Relaxed structures from a DFT study of the aqueous cleavage of the Sc-N bond of ScCl2(H2O)-NHSc(OH)2(H2O) (a cluster model of ScN) by F⁻; 3 further explicit waters

They can include metastable forms and fragments. Learned potentials proposed many of the starting structures.

The reactants' complex (2 Cl, 1 F, 13 H, 1 N, 7 O and 2 Sc atoms, charge -1, singlet), relaxed in B3LYP-D4 in a continuum of water:
26
pbc="F F F"
O 2.638 -1.88 1.784
Sc 1.515 -0.91 0.516
O 2.007 -0.389 -1.363
O 2.098 1.118 1.122
N -0.491 -0.392 1.141
Sc -1.892 0.205 -0.479
O -1.508 -1.534 -1.411
Cl -3.817 -0.537 0.926
Cl -3.388 1.227 -2.23
F 0.584 2.931 0.235
O -1.84 2.213 0.566
O 0.539 -2.676 -0.368
O -0.156 1.141 -1.531
H 3.484 -2.333 1.671
H 2.089 -1.066 -2.049
H 1.507 1.88 0.8
H 2.262 1.273 2.065
H -0.482 0.344 1.852
H -0.944 -1.192 1.594
H -1.623 -1.67 -2.361
H -0.916 2.611 0.522
H -2.445 2.888 0.224
H 0.255 -3.379 0.236
H -0.305 -2.326 -0.834
H 0.645 0.547 -1.629
H 0.183 1.907 -0.999

The products' complex (2 Cl, 1 F, 13 H, 1 N, 7 O and 2 Sc atoms, charge -1, singlet), relaxed in B3LYP-D4 in a continuum of water:
26
pbc="F F F"
O -1.223 -0.866 -0.326
Sc 0.631 -1.585 -0.887
O 0.253 -3.489 -0.521
O 0.647 -1.11 -2.803
N 2.904 -2.124 -1.099
Sc -1.476 2.539 1.302
O -1.717 1.659 -0.758
Cl -4.026 2.636 1.163
Cl -1.353 3.12 3.72
F -1.239 4.326 0.599
O -1.633 0.374 1.932
O 1.418 -0.193 0.553
O 0.505 2.073 1.06
H -1.987 -1.404 -0.578
H 0.769 -4.225 -0.877
H -0.104 -0.664 -3.22
H -2.632 1.745 -1.067
H 3.035 -2.843 -1.816
H 3.317 -2.499 -0.24
H -1.534 0.663 -0.717
H -1.464 -0.226 1.136
H -1.016 0.093 2.623
H 1.03 0.768 0.764
H 2.353 -0.179 0.806
H 3.486 -1.33 -1.378
H 1.053 2.743 0.628

An intermediate (2 Cl, 1 F, 13 H, 1 N, 7 O and 2 Sc atoms, charge -1, singlet), relaxed in B3LYP-D4 in a continuum of water:
26
pbc="F F F"
O -1.144 -2.047 -1.37
Sc -1.71 -0.139 -0.289
O -1.989 1.609 0.733
O -0.924 0.793 -1.914
N -0.149 -0.691 1.136
Sc 1.729 0.458 1.165
O 0.318 2.056 1.76
Cl 2.217 -0.221 3.504
Cl 3.511 2.248 1.142
F 2.714 -1.026 0.33
O 1.502 -2.211 -1.734
O -3.533 -0.924 -0.178
O 1.418 1.191 -0.92
H -0.161 -2.14 -1.519
H -2.687 1.697 1.396
H -0.631 1.955 1.375
H -0.873 0.338 -2.766
H 0.103 -1.68 1.062
H -0.537 -0.584 2.079
H 0.593 2.973 1.612
H 1.756 -1.709 -2.524
H -1.437 -2.88 -0.97
H -4.247 -0.481 0.301
H 1.973 -1.768 -0.987
H 1.671 2.118 -1.041
H 0.515 1.067 -1.381

An intermediate (2 Cl, 1 F, 13 H, 1 N, 7 O and 2 Sc atoms, charge -1, singlet), relaxed in B3LYP-D4 in a continuum of water:
26
pbc="F F F"
O -1.649 -2.205 -1.31
Sc -0.98 -0.402 -0.724
O -0.932 1.57 -0.089
O 0.502 -0.163 -2.109
N 0.434 -1.073 0.838
Sc 2.299 -0.072 1.434
O 1.061 1.769 1.447
Cl 1.859 -0.426 3.874
Cl 4.24 1.554 1.718
F 3.397 -1.663 1.246
O -2.645 0.42 -2.119
O -2.697 -0.529 0.826
O 2.594 0.294 -0.731
H -2.622 0.019 1.623
H -1.71 2.046 0.23
H 0.229 1.756 0.825
H 0.654 -0.848 -2.775
H 0.707 -2.03 0.59
H -0.107 -1.183 1.702
H 1.534 2.598 1.283
H -2.544 1.334 -2.429
H -2.557 -2.535 -1.272
H -2.943 -1.414 1.139
H -2.857 -0.103 -2.907
H 1.779 0.125 -1.337
H 2.954 1.16 -0.973

The products' complex (2 Cl, 1 F, 13 H, 1 N, 7 O and 2 Sc atoms, charge -1, singlet), relaxed in B3LYP-D4 in a continuum of water:
26
pbc="F F F"
O -1.356 -1.169 -1.25
Sc 0.684 -0.926 -1.416
O 0.989 -2.015 -3.057
O 0.505 1.102 -1.561
N 3.007 -0.54 -1.418
Sc -1.556 1.263 2.109
O -2.263 -0.451 0.983
Cl -2.262 -0.053 4.11
Cl -0.325 3.038 3.351
F -3.209 2.253 1.944
O 0.398 0.284 1.983
O 0.976 -1.689 0.453
O -1.074 2.076 0.158
H -1.943 -0.9 -1.97
H 0.264 -2.502 -3.472
H 1.275 1.672 -1.697
H -2.47 -1.256 1.48
H 3.332 -0.05 -2.256
H 3.54 -1.412 -1.37
H -1.902 -0.745 0.044
H 0.644 -0.522 1.394
H 1.216 0.747 2.212
H -0.415 1.69 -0.546
H 0.429 -2.435 0.739
H 3.306 0.025 -0.619
H -1.788 2.515 -0.326

The products' complex (2 Cl, 1 F, 13 H, 1 N, 7 O and 2 Sc atoms, charge -1, singlet), relaxed in B3LYP-D4 in a continuum of water:
26
pbc="F F F"
O -2.8 -0.874 2.37
Sc -1.232 -0.316 1.28
O -1.199 1.478 0.312
O 2.018 -0.13 -0.401
N -0.477 0.88 3.169
Sc 1.56 0.006 -2.54
O 0.108 -1.546 -2.119
Cl 3.305 1.784 -2.553
Cl 3.073 -1.884 -3.142
F 0.932 0.329 -4.341
O -1.746 -1.329 -0.441
O 0.55 -1.297 1.34
O -0.025 1.358 -1.931
H -2.99 -0.549 3.26
H -1.01 2.308 0.771
H 2.495 0.59 0.036
H 1.453 -0.607 0.314
H -1.146 1.588 3.484
H 0.402 1.373 2.99
H -2.584 -1.139 -0.886
H 0.432 -2.457 -2.066
H -0.678 -1.454 -1.43
H 1.037 -1.414 2.167
H -0.499 1.423 -1.011
H -0.307 0.269 3.972
H -0.672 1.61 -2.605

A reactant or product on its own (2 Cl, 7 H, 1 N, 4 O and 2 Sc atoms, singlet), relaxed in B3LYP-D4 in a continuum of water:
16
pbc="F F F"
O -0.447 -0.907 1.75
Sc -0.114 -1.433 -0.293
O -1.42 -2.683 -0.954
O 1.736 -1.859 -0.583
N -0.425 0.53 -1.182
Sc 0.366 2.168 -0.075
O 0.136 1.602 1.776
Cl -0.816 4.18 -0.576
Cl 2.656 2.326 -0.706
H -1.29 -1.116 2.184
H -1.351 -3.547 -1.381
H -0.036 0.534 -2.133
H 2.232 -2.561 -1.023
H -1.438 0.659 -1.299
H 0.461 2.026 2.584
H -0.251 0.081 1.909

A reactant or product on its own (2 Cl, 1 F, 2 H, 1 O and 1 Sc atoms, singlet), relaxed in B3LYP-D4 in a continuum of water:
7
pbc="F F F"
O 1.122 -0.74 -0.265
Sc -0.65 0.364 0.035
F -1.078 1.16 -1.6
Cl -0.336 2.043 1.667
Cl -2.413 -1.052 0.72
H 1.742 -0.579 -0.998
H 1.613 -1.196 0.441
